Calculated properties

DFT (r2SCAN) predicts that the zirconium aluminum carbide ZrAl8C7 (R-3m) has a volume of 11.7 Å³/atom.

r²SCAN+U gives a random substitutional alloy of MoxSn1−xO2 (x = 0.75) (P42/mnm) a volume of 11.7 Å³/atom.